First-principles data

| Formula | Space group | Functional | Result |
|---|---|---|---|
| Ba₄Fe₃Se₁₀ | P2₁/c, #14 | r2SCAN+rVV10 | energy of formation -1.34 eV per atom |
| MgTi₄S₈ | R-3m, #166 | DFT (r2SCAN) | mean Bader charge (Mg) 1.72 e; mean Bader charge (Ti) 1.80 e; mean Bader charge (S) -1.12 e |
| YNi₅Zn₇ | Imm2, #44 | DFT (r2SCAN) | states at the Fermi level per eV per atom of its element (Y 4d) 0.77; states at the Fermi level per eV per atom of its element (Ni 3d) 0.49; states at the Fermi level per eV per atom of its element (Zn 3d) 0.011 |
| Mg₅Au₆In | Immm, #71 | DFT (r2SCAN) | colour CIELAB (L*) 94; colour CIELAB (a*) 0.00; colour CIELAB (b*) 0.00; colour CIELAB (C*) 1 |
| Ni₆RhZn₂ | C2/m, #12 | DFT (r2SCAN) | mean Bader charge (Ni) -0.04 e; mean Bader charge (Rh) -0.43 e; mean Bader charge (Zn) 0.33 e |
| Na₂SrSn₃O₈ | R3m, #160 | DFT (r2SCAN) | r2SCAN gap without the coupling 2.46 eV |
| GdCuOSe | P4/nmm, #129 | DFT (r2SCAN) | bulk over shear modulus 2.29; longitudinal sound speed 4.24 km/s; transverse sound speed 2.23 km/s; mean sound speed 2.49 km/s; Debye temperature 290 K; minimum lattice thermal conductivity 0.74 W/(m K) |
| VWMnCo₉ | R3m, #160 | DFT (r2SCAN) | states at the Fermi level per eV per atom of its element (V 3d) 0.34; states at the Fermi level per eV per atom of its element (W 5d) 0.48; states at the Fermi level per eV per atom of its element (Mn 3d) 0.35; states at the Fermi level per eV per atom of its element (Co 3d) 0.76 |